| Compound | Symmetry | System | Method | Remark | Result |
|---|---|---|---|---|---|
| ZrO2 | - | slab cut parallel to the (010) plane, with a thickness of about 8 Å | DFT-PBE | - | electron affinity (EA) 1.67 eV |
| LiZrSiP | P4/nmm | - | PET-OMat-S (machine-learned potential) | - | lowest zone-centre optic mode frequency (negative when imaginary) 121.0 cm⁻¹ |
| t-LaNbO4 | - | (001) surface plane, 5.7 Å thick film | DFT-PBEsol | - | E_surf 0.70 J m-2 |
| SnSiO4 | C2 | - | DFT-PBE | - | average distance between Sn and its 4 nearest neighbours 1.957 Å |
| TaNbCo6 | Fm-3m | Zr substituting for Ta, 1 in 4 | rev-vdW-DF2 | - | density of states within about 0.4 eV of the Fermi energy 1.083 states/eV per atom |
| Zn3SSe2 | Cmc21 | (100) surface plane, 5.9 Å thick film | Stillinger-Weber (force field) | - | E_surf 0.97 J m-2 |
| Ta2CuAl | Pmmm | (110) surface plane, 9.2 Å thick film | DFT-PBEsol | - | vacuum work function 4.69 eV |
| SnPtTe4 | C2/m | - | DFT-PBEsol | - | density of states within about 0.2 eV of the Fermi energy 0.438 states/eV per atom |
| Nb2CN | Imm2 | (100) surface plane, 7.5 Å thick film | DFT-PBE | - | density of states within about 0.2 eV of the Fermi energy 0.721 states/eV per atom |
| FeSi-type RuSi | - | (001) surface plane, 9.4 Å thick film | DFT-PBEsol | - | avg. NN distance r_NN 2.398 Å; separation of the film's two opposite outermost atomic planes 7.744 Å; shortest interatomic contact 2.376 Å |
| Hf3ZrC4 | Pm-3m | - | SevenNet-l3i5 (machine-learned potential) | - | bulk modulus B 237 GPa |
| BeFeNi2 | P4/mmm | (110) surface plane, 7.2 Å thick film | DFT-PBEsol | - | computed band gap 0.00 eV |
| Zr3Ti2Si3 | P63/mcm | Hf substituting for Zr, 1 in 12 | DFT-PBE | - | unit-cell edge length a 7.801 Å; c 5.329 Å; doped-site bond distance d_avg, averaged over the 15 nearest neighbours 3.130 Å; relative change in volume per atom -0.227 % |
| ScInAl2O6 | R3 | Sn incorporated on the Al sublattice (site 1 of 2), site fraction 1/8 | DFT (r2SCAN) | doubtful: it includes the strain energy of another functional's geometry | substitution energy 6.42 eV |
| rammelsbergite (NiAs2) | Pnnm | - | DFT-PBEsol | doubtful | density of states within about 0.2 eV of the Fermi energy 0.367 states/eV per atom |
| PdPt3 | Pm-3m | - | WC | - | Voigt–Reuss–Hill shear modulus 64.02 GPa; Young's modulus (Voigt–Reuss–Hill average) 177.7 GPa; highest Γ-point phonon frequency of the simulation cell 203.6 cm⁻¹; Hill-averaged Poisson ratio 0.388; v_L (polycrystal) 4.271 km/s; isotropic aggregate V_S 1.828 km/s |